DFT results

rhombohedral chromic chloride (R-3), 2D slab, 1 layer / DFT-LDA / ionisation energy 6.67 eV
SnPtS2Se2 (C2/m), 2D slab, 2 layers / r2SCAN+D3(BJ) / ionisation energy 5.93 eV